* monoclinic ordered BaSi₀.₂₅Ge₀.₇₅ (Cm, no. 8): AM05 DOS within ~0.2 eV of E_F 0.352 states/eV per atom
* trigonal Fe₃Co₄Sn₂ (P-3m1, no. 164): HISS DOS within ~0.2 eV of E_F 0.215 states/eV per atom, spin polarisation near the Fermi level -19.97 %, maximum site-projected spin moment 3.417 Bohr magnetons
* tetragonal LaFeCN (P4/nmm, no. 129): OFR2 DOS within ~0.2 eV of E_F 0.391 states/eV per atom
* TlHgBr3 (Pm-3m): TPSS DOS within ~0.2 eV of E_F 0.154 states/eV per atom
* tetragonal Nb₈V (I4/mmm, no. 139), -2.4% uniaxial strain along [001]: DFT-r2SCAN DOS within ~0.2 eV of E_F 1.405 states/eV per atom, strain energy per atom 4.698 meV atom⁻¹, uniaxial stress (tension positive) -3.524 GPa
* Cu2ZnSi2 (C2/m), -1% biaxial strain in the (001) plane: r2SCAN+D4 DOS within ~0.2 eV of E_F 0.274 states/eV per atom
* rhombohedral HfTi₂Cr₂N₅ (R-3m, no. 166): DFT-r2SCAN (remark: not the ground state) DOS within ~0.2 eV of E_F 0.290 states/eV per atom, maximum site-projected spin moment 2.392 Bohr magnetons
* tetragonal SnCd₂S₂Se (I4mm, no. 107), +0.75% biaxial strain in the (110) plane: DFT-HSE06 DOS within ~0.2 eV of E_F 0.082 states/eV per atom
* FeIn (P6/mmm), spins up-up-down: WC DOS within ~0.2 eV of E_F 1.563 states/eV per atom, spin polarisation near the Fermi level -0.60 %, maximum site-projected spin moment 1.942 Bohr magnetons, energy relative to the FM-initialized state 261.1 meV per Fe atom
* orthorhombic PdPt₂AgO₆ (Cmmm, no. 65): DFT-PBEsol DOS within ~0.2 eV of E_F 0.367 states/eV per atom
* hexagonal MnAl₆Ge₂ (P-62m, no. 189), on the lattice of MnAl6Sn2: DFT (LDA) DOS within ~0.2 eV of E_F 0.355 states/eV per atom, spin polarisation near the Fermi level 8.35 %, maximum site-projected spin moment 0.533 Bohr magnetons, magnetocrystalline anisotropy K per atom (K > 0 for an easy axis) 0.001 meV atom⁻¹, MAE density (easy axis if positive) 0.011 MJ/m³, orbital magnetic moment of the most magnetic element 0.004 Bohr magnetons
* cubic TiCrIrZn (F-43m, no. 216), -3% uniaxial strain along [001], other dimensions held: WC DOS within ~0.2 eV of E_F 0.277 states/eV per atom, average electron speed at the Fermi level 2.232 10⁵ m/s, spin polarisation near the Fermi level -69.32 %, maximum site-projected spin moment 2.577 Bohr magnetons, magnetocrystalline anisotropy K per atom (K > 0 for an easy axis) -0.084 meV atom⁻¹, MAE density (easy axis if positive) -1.008 MJ/m³
* trigonal YSc₂S₃ (P-3m1, no. 164), -3% uniaxial strain along [11-20]: LAK DOS within ~0.2 eV of E_F 0.458 states/eV per atom
* orthorhombic La₃Fe₂Ge₂ (Immm, no. 71): DFT-PBEsol DOS within ~0.2 eV of E_F 0.885 states/eV per atom, Voigt–Reuss–Hill shear modulus 29.08 GPa, Hill-averaged Young's modulus 77.75 GPa, Poisson's ratio (Voigt–Reuss–Hill average) 0.337, longitudinal wave velocity of the polycrystalline aggregate 4.070 km s⁻¹, shear sound speed (polycrystalline) 2.020 km s⁻¹
* Ba2Zn7Sn (P-4m2): BLYP DOS within ~0.2 eV of E_F 0.640 states/eV per atom
* rhombohedral Mn₄C₃O (R-3m, no. 166): vdW-DF-C09 DOS within ~0.2 eV of E_F 0.717 states/eV per atom, spin polarisation near the Fermi level -18.50 %, maximum site-projected spin moment 2.707 Bohr magnetons